DFT results

r2SCAN+rVV10//rev-vdW-DF2 run on reaction Ru(dmbd)(CO)2* → Ru(dmbd)(CO)* + CO* on Ru(0001), dmbd: 2,3-dimethylbutadiene (remark: this method puts whole depositions too far uphill) finished: reaction energy with each species adsorbed separately = -0.13 eV
r2SCAN+rVV10//rev-vdW-DF2 run on reaction Mo(acac)3* + H* → Mo(acac)2* + Hacac* on Mo(110), Hacac: acetylacetone (enol), acac: acetylacetonate (remark: this method puts whole depositions too far uphill) finished: reaction energy with each species adsorbed separately = 0.25 eV